DFT results

According to DFT (PBEsol), a neutral Zn vacancy (next to 1 As, 1 Br and 2 I) in As1 Br2 I1 Zn3 (space group Pm) (28-atom cell) has a mean outward shift of the defect site's first shell of neighbours of -0.295 Å and a largest shift of a host atom of 1.592 Å.

At the rMS-RPBEl level, Pb substituting for Ta (site 2 of 2) in 6R-TaSe2 (space group R3m) (1 in 8) shows a density of states within about 0.4 eV of the Fermi level of 0.508 states/eV per atom.

At the DFT (PBEsol) level, Co-site Rh in delafossite PdCoO2 (1 in 7) shows a density of states within about 0.4 eV of the Fermi level of 0.338 states/eV per atom.

According to WC, a neutral Zn-on-Pd antisite defect in Zr-Pd-Zn compound Zr2PdZn2 (space group P4/mbm) (30-atom cell, from the pure elements) (remark: doubtful: it includes the strain energy of another functional's geometry) has a defect formation energy of 0.75 eV.

According to MS-PBEl, Ca2Pd3Si (space group R-3m) has a density of states within about 0.4 eV of the Fermi level of 0.348 states/eV per atom.

According to TPSS, Lu at a substitutional site (12-fold site) in W (space group Pm-3n) (1 in 32) has a density of states within about 0.4 eV of the Fermi level of 0.537 states/eV per atom.

At the r2SCAN+D4 level, neutral H in an interstitial position in Cd1 S1 Se4 Zn4 (space group I-4m2) (30-atom cell, from the pure elements) (remark: doubtful: it includes the strain energy of another functional's geometry) shows a defect formation energy of 2.38 eV.

According to MACE-MPA-0 (machine-learned potential), In2 Sb1 Se1 (space group P4/mmm) has a shear modulus (Hill average) of 21.79 GPa, a Young's modulus (Hill average) of 56.48 GPa, an elastic constant C11 of 68.12 GPa, an elastic constant C12 of 42.33 GPa, an elastic constant C13 of 23.81 GPa and an elastic constant C33 of 99.94 GPa.

At the DFT (PBEsol) level, the Pd-Cu-Au compound Pd3Cu3Au2 (space group Cmmm) shows a volume of 14.0 Å³/atom.

At the DFT (r2SCAN) level, Pb5CdSe6 (space group C2/m) shows a hole mass (harmonic mean over directions) of 0.467 m_e.

According to DFT (PBEsol), neutral O in an interstitial position in tantalum silicide Ta3Si2 (space group P4/mbm) (30-atom cell, Si-rich) has a defect formation energy of -1.73 eV.

At the DFT (r2SCAN) level, the Sr-Ca-Ga compound SrCa2Ga2 (space group I4/mmm) shows a lattice constant a of 4.889 Å, a lattice constant c of 13.00 Å, a density of 3.285 g/cm³, a mean distance to the nearest neighbour of 2.982 Å and a shortest distance between two atoms of 2.448 Å.